First-principles data

orthorhombic CdBeTe₂ (Pmn2₁, no. 31) / r2SCAN + spin-orbit coupling / intrinsic a-axis conductivity normalised by the relaxation time τ at 900 K: 0.00012 ×10¹⁸ per Ω m s / σ_b/τ (undoped, 900 K): 0.00012 ×10¹⁸ per Ω m s / intrinsic c-axis conductivity per unit relaxation time (σ_c/τ) at T = 900 K: 4.7e-05 ×10¹⁸ per Ω m s
cubic Zn₂TiO₄ (Fd3̄m, no. 227) / DFT (r2SCAN) / upper limit of the phonon spectrum: 793 cm^-1 / maximum longitudinal phonon frequency at the Gamma point: 783 cm^-1 / mean phonon frequency: 339 cm^-1 / equivalent Debye temperature for the first phonon frequency moment: 651 K / widest phononic band gap: 101 cm^-1 / E_ZPE: 63.1 meV atom⁻¹